DFT results

## Ga-Zn-O in the amorphous phase (Ga:Zn at. ratio 1:1), O atom (neighbours Ga at 1.83 Å (which has 3 O), Ga at 2.01 Å (5 O), Ga at 2.01 Å (5 O); 2.84 Å from the defect) at an O vacancy (charge +1; the missing O was bonded to 1 Ga and 2 Zn; nearest metals Ga at 1.6 Å, Zn at 1.8 Å, Zn at 2.3 Å, Ga at 3.1 Å and Ga at 3.5 Å)
DFT (r2SCAN) results
remark: not checked against measurements; a learned potential made the glass; this form is never the stable one in HSE06
isotropic component of the ¹⁷O hyperfine tensor: -24.6 MHz
¹⁷O hyperfine principal value (smallest in magnitude): -14.6 MHz
principal ¹⁷O hyperfine coupling constant of intermediate magnitude: -15.0 MHz
oxygen-17 principal hyperfine parameter A of largest magnitude: -44.1 MHz

## gas-phase ligand-exchange reaction ZrCl4 + AlI3 → ZrCl3I + AlClI2
collision-limit rate theory on r²SCAN-D4//ωB97X-D3(BJ) results
remark: not checked against measurements; no saddle was found, and the real rate may be far lower
log10 of the upper-bound bimolecular rate constant in cm³/(molecule·s) at 100 °C (high-pressure limit): -9.8
log10 of the upper-bound bimolecular rate constant in cm³/(molecule·s) at 200 °C (high-pressure limit): -9.8
log10 of the upper-bound bimolecular rate constant in cm³/(molecule·s) at 300 °C (high-pressure limit): -9.7
log10 of the upper-bound bimolecular rate constant in cm³/(molecule·s) at 400 °C (high-pressure limit): -9.7

## Si0.5Ge0.5(100)-(2×1) surface, each dimer atom capped by one H, etch step (*Ge)2(*SiH)GeH + HF(g) → (*Ge)(*SiH)GeHF + *GeH (HF breaking the Ge-Ge back bond), 1.22 nm² cell
r²SCAN+rVV10 results
remark: one random arrangement of the alloy
d_Ge-F (new bond, product): 1.76 Å
d_Ge-H (new bond, product): 1.53 Å

## polar orthorhombic (Pca21) Hf0.5Zr0.5O2 with La on 6.25% of the cation sites and compensating vacancies on 1.56% of the O sites, stress-free, one quasi-random Hf15Zr15La2O63 cell, uniform polarization reversal with the polar and spacer layers swapping roles
HSE06 on r²SCAN+rVV10 geometries results
calculated bandgap energy (at the transition state): 5.19 eV

## the reaction CH2CCHCCH2* → CH2CCHCCH* + H* on Al-terminated RuAl(100)
rev-vdW-DF2 results
length of the breaking C-H bond in the transition state: 1.77 Å
magnitude of the TS imaginary frequency with the slab atoms held fixed: 776 cm-1
q_Bader(ads) at the TS: -3.40 e
ZPE difference between transition state and initial state: -0.16 eV

## the reaction Hf(N(CH3)2)4(NH)* → Hf(N(CH3)2)4* + NH* on Hf/N-terminated HfN(100)
r²SCAN+rVV10//rev-vdW-DF2 results
remark: the same calculation in rev-vdW-DF2 missed its lab check; the program warned about an electronic state
activation energy from the adsorbed reactant: 2.11 eV

## hydroxylated monoclinic HfO2(001), with 7.6 bridging OH per nm², after replacing 1.9 OH per nm² by Br, reaction OH(surface) + 1/2 Br2(g) → Br(surface) + 1/2 O2(g) + 1/2 H2(g), 1.05 nm² cell
HSE06//r²SCAN+rVV10 results
remark: not checked against measurements
mean differential reaction energy over the range from zero to this coverage: 2.04 eV

## normal-density amorphous SiO2 generated by bond switching, reaction Si-O + NH3 → Si-NH2 + H-O of one molecule with one Si-O bond, at one 1.64 Å bond picked for a low product, with the attacked Si bonded to 4 O, and the leaving O to 2 Si at an angle of 143° to the bond
PBE0-D3(BJ) on r²SCAN+rVV10 geometries results
remark: the glass is a bond-switching model
calculated zone-center band gap of the bare supercell before adding the molecule: 8.31 eV
calculated supercell band gap at Γ with the unreacted molecule nearby: 6.39 eV
calculated zone-center band gap of the transition-state supercell: 6.92 eV
calculated cell bandgap at the Γ point after the reaction: 7.41 eV